Calculated properties

The vacancy–C complex (V_Si–C_Si) in 4H-silicon carbide (hexagonal and quasi-cubic Si sites, net spin 2 μB at charge 0 and 3 μB at charge -1, metastable configuration at charge 0) was studied in r2SCAN + one-dimensional multiphonon theory with HSE06 coupling (remark: may be a broken-symmetry spin state; the spin is unsure; other routes probably dominate; such values missed their lab check badly, and real capture can be far faster), where its hole capture cross section by direct multiphonon emission at 300 K for the defect in charge state -1 equals 5.2e-17 cm².
Within HISS + one-dimensional multiphonon theory with HSE06 coupling, a substitutional N impurity at the O site (N_O) in ordered Hf0.5Zr0.5O2 (space group Pc) (at an O site coordinated by 2 Hf and 2 Zr (mean distance 2.19 Å), magnetic moment 1 μB in charge state +4 and 0 μB in charge state +3) (remark: it has rearranged away from the named sites; one charge is never the lowest (negative U); the host also self-traps holes; the repulsion is overstated; such values missed their lab check badly, and real capture can be far faster) is found to have a hole capture cross section by direct multiphonon emission at 300 K for the defect in charge state +3 of 5.5e-19 cm².
The vacancy–Ga complex (V_In–Ga_In) in bixbyite indium(III) oxide (at In sites with 6 O neighbors (average 2.19 Å) and 6 O neighbors (average 2.19 Å), spin moment 1 μB in the 0 charge state and 0 μB in the -1 charge state) was studied in DD-r2SCAN + one-dimensional multiphonon theory with HSE06 coupling (remark: such values missed their lab check badly, and real capture can be far faster), where its electron-capture cross section of the 0 charge state at 300 K, direct multiphonon process equals 2.9e-17 cm².
The vacancy–Ca complex (V_Ga–Ca_Ga) in monoclinic gallium(III) oxide (at Ga sites with 4 O neighbors (average 1.84 Å) and 6 O neighbors (average 2.00 Å), spin moment 1 μB in the +1 charge state and 2 μB in the 0 charge state) was studied in HISS + one-dimensional multiphonon theory with HSE06 coupling (remark: the same atoms are lower as another defect; the spin is unsure; may be a broken-symmetry spin state; the carrier's state changes on the way, so the curve is extrapolated; from an extrapolated curve; other routes probably dominate; such values missed their lab check badly, and real capture can be far faster), where its electron-capture cross section of the +1 charge state at 300 K, direct multiphonon process equals 2.1e-23 cm².